| Formula | Symmetry | Theory | Remark | Magnetic moment [μB/atom] |
|---|---|---|---|---|
| WBSe3 | P3m1 | r2SCAN+rVV10 | - | 0.0 |
| Gd2Zr2O7 | Fd-3m | r²SCAN | - | 0.0 |
| chalcopyrite ZnSiAs2 | - | r2SCANh | - | 0.0 |
| (SF3)(BF4) | Pnma | r²SCAN | - | 0.0 |
| Zr2CO | I41/amd | r²SCAN | - | 0.0 |
| InSeBr | P21/c | HSE06+D3 | - | 0.0 |
| In8SbP7 | P3m1 | r2SCAN+rVV10 | - | 0.0 |
| TaOBr3 | P21/m | r2SCAN+rVV10 | - | 0.0 |
| Ho3Mn2Ni7 | R-3m | r²SCAN | 4f moments left out | 0.0 |
| Sc3TaS7 | R-3 | r²SCAN | - | 0.0 |
| GeSi3 | P-4m2 | r2SCAN+rVV10 | - | 0.0 |
| HgTe | P42/mnm | r2SCAN+rVV10 | - | 0.0 |
| LiAg2SbSeS3 | Pc | r²SCAN | - | 0.0 |
| ZnTa2O6 | P-3 | HSE | - | 0.0 |
| AgAuGeSe3 | Cc | r²SCAN | - | 0.0 |
| Ni3Ge2 | Cmcm | r²SCAN | - | 0.0 |
| Gd2Be3W2O12 | I41/acd | r²SCAN | the magnetic order is undecided | 0.0 |
| RhGa3 | Cmcm | r²SCAN | - | 0.0 |
| KGeNbO5 | Pnma | r2SCAN+rVV10 | - | 0.0 |
| HgBe3Br8 | Cc | r²SCAN | - | 0.0 |
| KBa2SrPOTe | Imm2 | r2SCAN+rVV10 | - | 0.0 |
| Ta7Nb11Te24 | Pm | rev-vdW-DF2 | - | 0.0 |
| Cs3Bi2NbV2O12 | C2/c | r²SCAN | - | 0.0 |
| LaSb3Te7Se2 | C2221 | HSEsol | - | 0.0 |